Calculated properties

Q: What does r²SCAN+U give for CuMgMn<sub>3</sub>O<sub>8</sub> [C2/m]?
A: The electron band mass is 1.20 m_e.

Q: What does r²SCAN+U+rVV10 give for MnGa<sub>2</sub>Cl<sub>4</sub> [Pbam]?
A: The electron band mass is 0.68 m_e.

Task: estimate the r²SCAN+rVV10 result for BaYBSe4 [P21/m].
Answer: electron band mass 0.75 m_e

Task: estimate the r²SCAN+rVV10 result for C<sub>12</sub>H<sub>12</sub>CrO<sub>6</sub> [R3].
Answer: electron band mass 10.00 m_e

Task: estimate the DFT (r2SCAN) result for Cu<sub>6</sub>WSiS<sub>8</sub> [P6<sub>3</sub>mc].
Answer: electron band mass 6.70 m_e

Task: estimate the r²SCAN+rVV10 result for silver isocyanate [P2<sub>1</sub>/m].
Answer: electron band mass 1.60 m_e

Task: estimate the r²SCAN+rVV10 result for C<sub>12</sub>H<sub>11</sub>N<sub>5</sub>O [P2<sub>1</sub>].
Answer: electron band mass 19.00 m_e

Task: estimate the DFT (r2SCAN) result for AgSO4 [P-1].
Answer: electron band mass 2.50 m_e